DFT results

Q: What does r²SCAN + spin-orbit coupling give for valence-band holes in GeB3 in Imma?
A: The absolute Seebeck coefficient S(T = 600 K) at doping level N = 1e+18 cm⁻³ is 739 uV/K, the absolute Seebeck coefficient S(T = 600 K) at doping level N = 1e+19 cm⁻³ is 541 uV/K, the absolute Seebeck coefficient S(T = 600 K) at doping level N = 1e+20 cm⁻³ is 345 uV/K and the absolute Seebeck coefficient S(T = 600 K) at doping level N = 1e+21 cm⁻³ is 161 uV/K.

Q: What does HSE06 + spin-orbit coupling give for free carriers (electrons) in Li2Sr6Cr2ON8 in P-1?
A: The absolute Seebeck coefficient S(T = 600 K) at doping level N = 1e+18 cm⁻³ is -702 uV/K, the absolute Seebeck coefficient S(T = 600 K) at doping level N = 1e+19 cm⁻³ is -504 uV/K, the absolute Seebeck coefficient S(T = 600 K) at doping level N = 1e+20 cm⁻³ is -309 uV/K and the absolute Seebeck coefficient S(T = 600 K) at doping level N = 1e+21 cm⁻³ is -137 uV/K.

Task: estimate the HSE06 + spin-orbit coupling result for holes in Mg2C3 in Pnnm.
Answer: absolute Seebeck coefficient S(T = 600 K) at doping level N = 1e+18 cm⁻³ 689 uV/K, absolute Seebeck coefficient S(T = 600 K) at doping level N = 1e+19 cm⁻³ 491 uV/K, absolute Seebeck coefficient S(T = 600 K) at doping level N = 1e+20 cm⁻³ 295 uV/K and absolute Seebeck coefficient S(T = 600 K) at doping level N = 1e+21 cm⁻³ 124 uV/K

Task: estimate the HSE06 + spin-orbit coupling result for valence-band holes in ordered BeSiAs1.5P0.5 in C2.
Answer: absolute Seebeck coefficient S(T = 600 K) at doping level N = 1e+18 cm⁻³ 575 uV/K, absolute Seebeck coefficient S(T = 600 K) at doping level N = 1e+19 cm⁻³ 380 uV/K, absolute Seebeck coefficient S(T = 600 K) at doping level N = 1e+20 cm⁻³ 202 uV/K and absolute Seebeck coefficient S(T = 600 K) at doping level N = 1e+21 cm⁻³ 78 uV/K

Q: What does HSE06 + spin-orbit coupling give for free carriers (electrons) in La2GeWO8 in I-4?
A: The absolute Seebeck coefficient S(T = 600 K) at doping level N = 1e+18 cm⁻³ is -722 uV/K, the absolute Seebeck coefficient S(T = 600 K) at doping level N = 1e+19 cm⁻³ is -524 uV/K, the absolute Seebeck coefficient S(T = 600 K) at doping level N = 1e+20 cm⁻³ is -326 uV/K and the absolute Seebeck coefficient S(T = 600 K) at doping level N = 1e+21 cm⁻³ is -133 uV/K.

Q: What does HSE06 + spin-orbit coupling give for free carriers (electrons) in SiC (silicon carbide) in P3m1?
A: The absolute Seebeck coefficient S(T = 600 K) at doping level N = 1e+19 cm⁻³ is -370 uV/K and the absolute Seebeck coefficient S(T = 600 K) at doping level N = 1e+21 cm⁻³ is -46 uV/K.

Q: What does r²SCAN + spin-orbit coupling give for free carriers (electrons) in CaGaSn in P63/mmc (remark: The undoped crystal's own electrons and holes change the coefficient by 10 μV/K or more up to 10²¹ per cm³ at 300 K, up to 10²¹ at 600 K and up to 10²¹ at 900 K, and the second set's often at heavier doping and lower temperature too. Those values hang on the overlap, and on giving electrons and holes the same relaxation time. r2SCAN can close a real gap. HSE06 gives these bands no gap)?
A: The absolute Seebeck coefficient S(T = 600 K) at doping level N = 1e+18 cm⁻³ is -26 uV/K, the absolute Seebeck coefficient S(T = 600 K) at doping level N = 1e+19 cm⁻³ is -27 uV/K, the absolute Seebeck coefficient S(T = 600 K) at doping level N = 1e+20 cm⁻³ is -30 uV/K and the absolute Seebeck coefficient S(T = 600 K) at doping level N = 1e+21 cm⁻³ is -39 uV/K.

Task: estimate the HSE06 + spin-orbit coupling result for valence-band holes in Ir2S3 (iridium(III) sulfide) in Pbcn.
Answer: absolute Seebeck coefficient S(T = 600 K) at doping level N = 1e+18 cm⁻³ 581 uV/K, absolute Seebeck coefficient S(T = 600 K) at doping level N = 1e+19 cm⁻³ 385 uV/K, absolute Seebeck coefficient S(T = 600 K) at doping level N = 1e+20 cm⁻³ 206 uV/K and absolute Seebeck coefficient S(T = 600 K) at doping level N = 1e+21 cm⁻³ 99 uV/K